Simulation summary

Formula & System & Functional & Remark & (0/-) level's depth below the conduction band minimum [eV] & (0/-) level relative to the valence band maximum [eV] \\
\hline
interstitial oxygen in low-density amorphous InGaZnO$_{4}$ (5.24 g/cm³) & at a site where it rests at charge 0 as a peroxide ion, with O bonded to Ga at 1.99 Å, In at 2.21 Å, and O bonded to Zn at 2.07 Å, In at 2.25 Å, Zn at 2.29 Å & hybrid DFT (HSE06) & a learned potential made the glass; not checked against measurements, and a related check on crystals missed; a single hole may be bound too weakly; one site in one model; a lower form of another sort isn't counted & 0.33 & 2.16 \\